With r2SCAN+rVV10, we obtain for SrZrSe3 (Pnma) an average volume per atom of 25.8 Å3/atom.